{"formula": "Pb2SnSeTe2", "sg": "P3m1", "case": "(11-20) slab, 11.1 Å thick film", "xc": "MS0", "remark": "doubtful: it includes the strain energy of another functional's geometry", "surface energy σ [J m⁻²]": 0.33}
{"formula": "Nb5W4Al", "sg": "P4/mmm", "case": "(101) surface, 6.4 Å film", "xc": "DFT (r2SCAN)", "surface energy σ [J m⁻²]": 3.22}
{"formula": "HfVGe", "sg": "P4/nmm", "case": "(100) slab, 14.6 Å thick film", "xc": "PET-MAD-S 1.6 (machine-learned potential)", "surface energy σ [J m⁻²]": 2.50}
{"formula": "MoCo2Al", "sg": "Fm-3m", "case": "(110) slab, 4.1 Å thick film", "xc": "DFT-PBEsol", "surface energy σ [J m⁻²]": 2.21}
{"formula": "SnPtO4", "sg": "Cmmm", "case": "(100) slab, 13.1 Å thick film", "xc": "DFT (r2SCAN)", "surface energy σ [J m⁻²]": 1.72}
{"formula": "Ba3MnN3", "sg": "P63/m", "case": "(0001) surface, 5.4 Å film", "xc": "DFT (r2SCAN)", "surface energy σ [J m⁻²]": 0.48}
{"formula": "Ni6SnTeSe", "sg": "I4mm", "case": "(100) surface, 7.4 Å film", "xc": "HSEsol", "remark": "doubtful: it includes the strain energy of another functional's geometry", "surface energy σ [J m⁻²]": 1.40}
{"formula": "Sc3Se2S", "sg": "Immm", "case": "(100) slab, 5.6 Å thick film", "xc": "DFT (LDA)", "remark": "doubtful: it includes the strain energy of another functional's geometry", "surface energy σ [J m⁻²]": 1.11}
{"formula": "Zr2TiVC4", "sg": "R3m", "case": "(11-20) slab, 7.9 Å thick film", "xc": "vdW-DF2", "remark": "doubtful: it includes the strain energy of another functional's geometry", "surface energy σ [J m⁻²]": 2.56}
{"formula": "Ti5RhCo4", "sg": "P4/mmm", "case": "(101) slab, 11.5 Å thick film", "xc": "SevenNet-l3i5 (machine-learned potential)", "surface energy σ [J m⁻²]": 1.66}
{"formula": "MgLaAu2Zn2", "sg": "P-3m1", "case": "(10-10) slab, 7.8 Å thick film", "xc": "DFT-PBEsol", "surface energy σ [J m⁻²]": 1.19}
{"formula": "Pd6Ag2B", "sg": "Fm-3m", "case": "(111) slab, 4.6 Å thick film", "xc": "hybrid DFT (HSE06)", "remark": "doubtful: it includes the strain energy of another functional's geometry", "surface energy σ [J m⁻²]": 1.15}
{"formula": "HgSnSe", "sg": "P3m1", "case": "(11-20) slab, 8.3 Å thick film", "xc": "hybrid DFT (HSE06)", "surface energy σ [J m⁻²]": 0.10}
{"formula": "Ag2GeTe3", "sg": "Cmc21", "case": "(110) slab, 19.8 Å thick film", "xc": "PBEsol+D3(BJ)", "remark": "doubtful: it includes the strain energy of another functional's geometry", "surface energy σ [J m⁻²]": 0.46}
{"formula": "HfZrAg", "sg": "P4/nmm", "case": "(100) slab, 4.6 Å thick film", "xc": "HSE12", "remark": "doubtful: it includes the strain energy of another functional's geometry", "surface energy σ [J m⁻²]": 1.74}
{"formula": "ordered Mg0.5Cd0.5Se", "sg": "Cm", "case": "(010) slab, 4.3 Å thick film", "xc": "DFT (r2SCAN)", "surface energy σ [J m⁻²]": 0.39}
{"formula": "TiNi2Cu", "sg": "Pmmn", "case": "(100) slab, 8.3 Å thick film", "xc": "r2SCAN+rVV10", "surface energy σ [J m⁻²]": 2.41}
{"formula": "RbHgBr3", "sg": "C2/m", "case": "(001) slab, 20.4 Å thick film", "xc": "hybrid DFT (HSE06)", "surface energy σ [J m⁻²]": 0.05}
{"formula": "Ge3Se4", "sg": "C2/m", "case": "(010) surface, 3.7 Å film", "xc": "PBEsol+D3(BJ)", "remark": "doubtful: it includes the strain energy of another functional's geometry", "surface energy σ [J m⁻²]": 0.51}
{"formula": "silver thioarsenate", "sg": "I-42m", "case": "(100) slab, 8.4 Å thick film", "xc": "optPBE-vdW", "remark": "doubtful: it includes the strain energy of another functional's geometry", "surface energy σ [J m⁻²]": 0.43}
{"formula": "SrCu3Ge2", "sg": "C2/m", "case": "(100) slab, 14.2 Å thick film", "xc": "hybrid DFT (HSE06)", "remark": "doubtful: it includes the strain energy of another functional's geometry", "surface energy σ [J m⁻²]": 0.94}
{"formula": "Zr4CN3", "sg": "P-3m1", "case": "(11-20) surface, 4.8 Å film", "xc": "HISS", "remark": "doubtful: it includes the strain energy of another functional's geometry", "surface energy σ [J m⁻²]": 2.87}
{"formula": "Cd4ZnSe2Te3", "sg": "Imm2", "case": "(010) surface, 8.8 Å film", "xc": "DFT (r2SCAN)", "surface energy σ [J m⁻²]": 0.30}
{"formula": "CoPdNi3", "sg": "Cm", "case": "(010) surface, 7.6 Å film", "xc": "PET-OMat-S (machine-learned potential)", "surface energy σ [J m⁻²]": 2.10}